DFT results

Task: estimate the optB86b-vdW result for As1 Sb1 Sr1 (space group Cmcm).
Answer: computed band gap 0.00 eV

Q: What does SevenNet-l3i5 (machine-learned potential) give for KNa2AuO2 (space group Pnnm)?
A: The formation energy is -1.11 eV/atom.

Q: What does PET-OMAD-S (machine-learned potential) give for the Hf-Zn compound HfZn₃ (space group Pm3̄m)?
A: The formation energy is -0.19 eV/atom.

Task: estimate the mTASK result for Mg₅HgO₆ (magnesium mercury oxide) (space group P2/m).
Answer: electron effective mass 0.43 m_e